{"formula": "CHOH* → CH* + OH* on the Si-terminated HfSi(210) surface (b < c < a)", "xc": "rev-vdW-DF2", "remark": "not checked against measurements", "reaction energy (each species adsorbed separately) [eV]": -1.35}